DFT results

cubic O3Y2 in Ia-3, Sc_Y center, ground-state structure at each charge state q by HSEsol (remark: not checked against measurements) => lowest eigenvalue of the elastic dipole tensor in charge state 0 (positive for lattice expansion) -8.2 eV, second-largest principal component of the elastic dipole tensor for charge state 0 (positive if the defect expands the lattice) -8.2 eV, highest principal component of the elastic dipole tensor, P_max (charge state 0, positive for expansion of the host) -6.1 eV
zinc-blende InP in F-43m, N on P's site next to P on In's site, in its lowest form at each charge by r2SCAN (remark: the pair may not be bound) => lowest principal elastic dipole moment at charge +2 and EF = Ev (positive sign: defect expands the lattice) -15.0 eV, elastic dipole tensor, middle principal component, q = +2, EF at VBM, positive if the defect expands the lattice -13.7 eV, largest elastic dipole eigenvalue at charge +2, Fermi energy at the valence-band maximum (positive if the lattice expands) -7.0 eV
GaN, Be_i–Mn_Ga center, ground-state structure at each charge state q by HSE06 (remark: the pair may not be bound; not checked against measurements) => lowest principal elastic dipole moment at charge +3 and EF = Ev (positive sign: defect expands the lattice) 6.6 eV, elastic dipole tensor, middle principal component, q = +3, EF at VBM, positive if the defect expands the lattice 9.2 eV, largest elastic dipole eigenvalue at charge +3, Fermi energy at the valence-band maximum (positive if the lattice expands) 15.3 eV
Si, Sb_Si–Au_Si center, ground-state structure at each charge state q by DD-r2SCAN (remark: the spin is unsure) => lowest principal elastic dipole moment at charge +1 and EF = Ev (positive sign: defect expands the lattice) 1.6 eV, elastic dipole tensor, middle principal component, q = +1, EF at VBM, positive if the defect expands the lattice 9.1 eV, largest elastic dipole eigenvalue at charge +1, Fermi energy at the valence-band maximum (positive if the lattice expands) 16.7 eV
AlN, Ti_Al–Ge_Al center, ground-state structure at each charge state q by r2SCAN (remark: the pair may not be bound; not checked against measurements) => lowest principal elastic dipole moment at charge +2 and EF = Ev (positive sign: defect expands the lattice) -0.7 eV, elastic dipole tensor, middle principal component, q = +2, EF at VBM, positive if the defect expands the lattice 0.3 eV, largest elastic dipole eigenvalue at charge +2, Fermi energy at the valence-band maximum (positive if the lattice expands) 15.3 eV
zircon-type HfO4Si, P_Si–B_Si center, ground-state structure at each charge state q by HSE06 (remark: not checked against measurements) => lowest eigenvalue of the elastic dipole tensor in charge state 0 (positive for lattice expansion) -20.2 eV, second-largest principal component of the elastic dipole tensor for charge state 0 (positive if the defect expands the lattice) -10.4 eV, highest principal component of the elastic dipole tensor, P_max (charge state 0, positive for expansion of the host) -10.0 eV
wurtzite ZnO in P63mc, Cu on Zn's site next to Ga on Zn's site, in its lowest form at each charge by HSE06 (remark: not checked against measurements) => lowest eigenvalue of the elastic dipole tensor in charge state 0 (positive for lattice expansion) 0.2 eV, second-largest principal component of the elastic dipole tensor for charge state 0 (positive if the defect expands the lattice) 1.1 eV, highest principal component of the elastic dipole tensor, P_max (charge state 0, positive for expansion of the host) 2.0 eV
4H-CSi in P6_3mc, V_C–Ga_Si center, ground-state structure at each charge state q by HSE06 (remark: not checked against measurements) => lowest principal elastic dipole moment at charge -1 and EF = Ev (positive sign: defect expands the lattice) -7.3 eV, elastic dipole tensor, middle principal component, q = -1, EF at VBM, positive if the defect expands the lattice -3.3 eV, largest elastic dipole eigenvalue at charge -1, Fermi energy at the valence-band maximum (positive if the lattice expands) 16.7 eV
alpha-quartz O2Si in P3_221, Cu_i–Ga_Si center, ground-state structure at each charge state q by HSE06 (remark: the supercell may bias an open shell's anisotropy; not checked against measurements) => lowest principal elastic dipole moment at charge +1 and EF = Ev (positive sign: defect expands the lattice) -1.8 eV, elastic dipole tensor, middle principal component, q = +1, EF at VBM, positive if the defect expands the lattice 1.7 eV, largest elastic dipole eigenvalue at charge +1, Fermi energy at the valence-band maximum (positive if the lattice expands) 7.8 eV
hexagonal La2O3 in P-3m1, Zr_La–Al_La center, ground-state structure at each charge state q by HSE06 (remark: not checked against measurements) => lowest principal elastic dipole moment at charge +1 and EF = Ev (positive sign: defect expands the lattice) -20.6 eV, elastic dipole tensor, middle principal component, q = +1, EF at VBM, positive if the defect expands the lattice -15.8 eV, largest elastic dipole eigenvalue at charge +1, Fermi energy at the valence-band maximum (positive if the lattice expands) 1.7 eV
α-Al2O3 in R-3c, Si_Al–Mg_Al center, ground-state structure at each charge state q by HSE06 (remark: not checked against measurements) => lowest eigenvalue of the elastic dipole tensor in charge state 0 (positive for lattice expansion) 1.4 eV, second-largest principal component of the elastic dipole tensor for charge state 0 (positive if the defect expands the lattice) 1.4 eV, highest principal component of the elastic dipole tensor, P_max (charge state 0, positive for expansion of the host) 1.5 eV
monoclinic Ga2O3, Hf_Ga–Ca_Ga center, ground-state structure at each charge state q by HSE06 (remark: the supercell may bias an open shell's anisotropy; not checked against measurements) => lowest principal elastic dipole moment at charge +1 and EF = Ev (positive sign: defect expands the lattice) 19.9 eV, elastic dipole tensor, middle principal component, q = +1, EF at VBM, positive if the defect expands the lattice 25.0 eV, largest elastic dipole eigenvalue at charge +1, Fermi energy at the valence-band maximum (positive if the lattice expands) 28.2 eV
rhombohedral AlLaO3, V_O–Cl_O center, most stable configuration on the diffusion path by HSE06 (remark: rough, as the host's stress is far from linear; the pair may not be bound; a rival form or path lies close; not checked against measurements) => lowest principal elastic dipole moment at charge +3 and EF = Ev (positive sign: defect expands the lattice) 16.8 eV, elastic dipole tensor, middle principal component, q = +3, EF at VBM, positive if the defect expands the lattice 18.5 eV, largest elastic dipole eigenvalue at charge +3, Fermi energy at the valence-band maximum (positive if the lattice expands) 26.9 eV
diamond-cubic Ge in Fd-3m, Bi on Ge's site next to S on Ge's site, in its lowest form at each charge by DD-r2SCAN => lowest principal elastic dipole moment at charge -1 and EF = Ev (positive sign: defect expands the lattice) 2.6 eV, elastic dipole tensor, middle principal component, q = -1, EF at VBM, positive if the defect expands the lattice 5.5 eV, largest elastic dipole eigenvalue at charge -1, Fermi energy at the valence-band maximum (positive if the lattice expands) 14.4 eV
ferroelectric orthorhombic HfO2, Sc_Hf–F_O center, ground-state structure at each charge state q by r2SCAN (remark: not checked against measurements) => lowest principal elastic dipole moment at charge -2 and EF = Ev (positive sign: defect expands the lattice) -0.2 eV, elastic dipole tensor, middle principal component, q = -2, EF at VBM, positive if the defect expands the lattice 4.9 eV, largest elastic dipole eigenvalue at charge -2, Fermi energy at the valence-band maximum (positive if the lattice expands) 17.4 eV
zinc-blende GaAs in F-43m, Si on As's site next to Sn on Ga's site, in its lowest form at each charge by r2SCAN => lowest eigenvalue of the elastic dipole tensor in charge state 0 (positive for lattice expansion) 4.3 eV, second-largest principal component of the elastic dipole tensor for charge state 0 (positive if the defect expands the lattice) 4.3 eV, highest principal component of the elastic dipole tensor, P_max (charge state 0, positive for expansion of the host) 4.6 eV
zincblende GeSi, Au_Si center, alloy with ordered site occupancies, energetically preferred defect structure taken separately for each charge by r2SCAN (remark: the spin is unsure; not checked against measurements) => lowest principal elastic dipole moment at charge +1 and EF = Ev (positive sign: defect expands the lattice) -1.4 eV, elastic dipole tensor, middle principal component, q = +1, EF at VBM, positive if the defect expands the lattice -1.4 eV, largest elastic dipole eigenvalue at charge +1, Fermi energy at the valence-band maximum (positive if the lattice expands) 11.3 eV
baddeleyite (O2Zr), Si_Zr–Si_Zr center, ground-state structure at each charge state q by HSE06 (remark: the supercell may bias an open shell's anisotropy; not checked against measurements) => lowest principal elastic dipole moment at charge +1 and EF = Ev (positive sign: defect expands the lattice) -24.6 eV, elastic dipole tensor, middle principal component, q = +1, EF at VBM, positive if the defect expands the lattice -6.2 eV, largest elastic dipole eigenvalue at charge +1, Fermi energy at the valence-band maximum (positive if the lattice expands) 1.2 eV
anatase O2Ti in I4_1/amd, Ag_i center, most stable configuration on the diffusion path by HSE06 (remark: not checked against measurements) => lowest principal elastic dipole moment at charge +1 and EF = Ev (positive sign: defect expands the lattice) 10.3 eV, elastic dipole tensor, middle principal component, q = +1, EF at VBM, positive if the defect expands the lattice 14.4 eV, largest elastic dipole eigenvalue at charge +1, Fermi energy at the valence-band maximum (positive if the lattice expands) 14.4 eV